DFT results

## Ti3HfCN3 in #38, neutral native carbon interstitial (C(i)), 32 atoms per supercell, pure elements as reference
HSE06 results
remark: doubtful: it includes the strain energy of another functional's geometry
E_form: 4.92 eV

## SrCoRuGe2 in I-4m2, neutral Co vacancy, 25-atom cell, from the pure elements
BEEF-vdW results
remark: doubtful: it includes the strain energy of another functional's geometry
E_form: 1.19 eV

## Mg7YZn5 in #8, neutral vacant zinc site (Va(Zn)) (12-fold site), 26 atoms per supercell, pure elements as reference
r²SCAN-L results
remark: doubtful: it includes the strain energy of another functional's geometry
E_form: 1.24 eV

## Ti3Mo2Cu in P4/mmm, neutral Cu-on-Mo antisite, 24-atom cell, from the pure elements
r2SCAN results
E_form: -0.18 eV

## Ca3SbBr3 in #221, neutral bromine-on-antimony antisite (Br(Sb)), 28 atoms per supercell, pure elements as reference
PBEsol results
E_form: 0.66 eV

## Mo2P3 in #187, neutral vacant molybdenum site (Va(Mo)), in the phosphorus-rich limit, using a cell of 35 atoms
PBEsol results
E_form: 2.17 eV

## ordered Ga0.4Al0.6P in #119, neutral gallium-on-aluminum antisite (Ga(Al)) (site 2 of 2), 50 atoms per supercell, pure elements as reference
r2SCAN results
E_form: 0.45 eV

## ordered Sn0.5Ge2Si0.5N4 in #216, neutral vacant nitrogen site (Va(N)) (next to 3 Ge and 1 Si), 28 atoms per supercell, pure elements as reference
r²SCAN+D3(BJ) results
E_form: 3.84 eV

## MgYAg6 in #12, neutral vacant silver site (Va(Ag)) (next to 8 Ag, 3 Mg and 1 Y), 32 atoms per supercell, pure elements as reference
r²SCAN+SOC results
remark: doubtful: it includes the strain energy of another functional's geometry
E_form: 0.82 eV

## pentacopper silicide in #189, neutral vacant copper site (Va(Cu)) (next to 9 Cu and 3 Si), in the silicon-rich limit, using a cell of 36 atoms
vdW-DF2 results
remark: doubtful: it includes the strain energy of another functional's geometry
E_form: -0.13 eV

## ordered Hf1.5Ti0.5N in #38, neutral vacant hafnium site (Va(Hf)) (site 1 of 2), 24 atoms per supercell, pure elements as reference
PET-OMAD-S (machine-learned potential) results
E_form: 3.13 eV

## RhCo2Ni3Al6 in #38, neutral aluminum-on-nickel antisite (Al(Ni)) (site 2 of 3), 24 atoms per supercell, pure elements as reference
BEEF-vdW results
remark: doubtful: it includes the strain energy of another functional's geometry
E_form: 1.96 eV

## Sr2NiCuAs2 in #187, neutral vacant arsenic site (Va(As)) (next to 3 Ni), 24 atoms per supercell, pure elements as reference
r²SCAN+SOC results
remark: doubtful: it includes the strain energy of another functional's geometry
E_form: 4.09 eV

## MgNiF5 in #15, neutral magnesium-on-nickel antisite (Mg(Ni)), 28 atoms per supercell, pure elements as reference
r2SCAN results
remark: not the ground state
E_form: -3.86 eV

## yttrium(III) selenide in #12, neutral vacant selenium site (Va(Se)) (site 1 of 2), in the yttrium-rich limit, using a cell of 30 atoms
HSE06 results
remark: doubtful: it includes the strain energy of another functional's geometry
E_form: 1.02 eV

## ordered ZrPdCuGa0.5Al0.5 in #115, neutral gallium-on-aluminum antisite (Ga(Al)), 32 atoms per supercell, pure elements as reference
r²SCAN+D3(BJ) results
E_form: 0.23 eV

## ordered Hf0.5Ti0.5Rh3 in #123, neutral titanium-on-hafnium antisite (Ti(Hf)), 32 atoms per supercell, pure elements as reference
vdW-DF-cx results
remark: doubtful: it includes the strain energy of another functional's geometry
E_form: 0.45 eV

## LaSc2Zn in #123, neutral vacant zinc site (Va(Zn)), 32 atoms per supercell, pure elements as reference
r2SCAN results
E_form: 1.88 eV

## Y3PdAl5 in P31m, neutral Y-on-Al antisite (9-fold site), 27-atom cell, from the pure elements
vdW-DF2 results
remark: doubtful: it includes the strain energy of another functional's geometry
E_form: 3.36 eV

## Sr2Rh3Zn in #166, neutral vacant rhodium site (Va(Rh)), 24 atoms per supercell, pure elements as reference
SCAN results
remark: doubtful: it includes the strain energy of another functional's geometry
E_form: 0.99 eV

## HfZrBi in I4mm, neutral Zr-on-Bi antisite, 27-atom cell, from the pure elements
PBEsol results
E_form: 1.41 eV

## HfPd9Sn2 in #123, neutral hafnium-on-palladium antisite (Hf(Pd)) (site 1 of 4), 24 atoms per supercell, pure elements as reference
MS1 results
remark: doubtful: it includes the strain energy of another functional's geometry
E_form: 1.61 eV

## Ga5AlPSb5 in #1, neutral phosphorus-on-gallium antisite (P(Ga)) (site 4 of 5), 24 atoms per supercell, pure elements as reference
r²SCAN+SOC results
remark: doubtful
E_form: 2.01 eV

## LaAg6Al6 in #12, neutral aluminum-on-silver antisite (Al(Ag)) (site 1 of 3), 26 atoms per supercell, pure elements as reference
r²SCAN-L results
remark: doubtful: it includes the strain energy of another functional's geometry
E_form: 0.08 eV

## Sn2PtS2Se4 in #156, neutral vacant selenium site (Va(Se)) (site 3 of 4), 63 atoms per supercell, pure elements as reference
rVV10 results
E_form: 1.97 eV

## LaCuZnGa2 in #119, neutral vacant copper site (Va(Cu)), 25 atoms per supercell, pure elements as reference
r2SCAN results
E_form: 0.99 eV

## gallium(II) sulfide in #58, neutral vacant sulfur site (Va(S)), in the sulfur-rich limit, using a cell of 64 atoms
r2SCAN results
E_form: 2.98 eV

## YGaAl6N8 in #111, neutral vacant aluminum site (Va(Al)) (site 2 of 3), 32 atoms per supercell, pure elements as reference
MACE-MPA-0 (machine-learned potential) results
E_form: 7.19 eV

## VAu6Cu in Pmmm, neutral V-on-Cu antisite, 32-atom cell, from the pure elements
r2SCAN results
E_form: 0.18 eV

## ordered Cd0.75Hg0.25Se in #6, neutral vacant mercury site (Va(Hg)), 32 atoms per supercell, pure elements as reference
r2SCAN results
E_form: 2.68 eV

## Li2TeI6, neutral lithium-on-tellurium antisite (Li(Te)) in a sheet, 63 atoms per supercell, pure elements as reference
PBEsol results
E_form: 1.02 eV

## Ni3Au3InSn5 in #156, neutral vacant nickel site (Va(Ni)) (site 1 of 3), 36 atoms per supercell, pure elements as reference
MACE-MPA-0 (machine-learned potential) results
E_form: 0.68 eV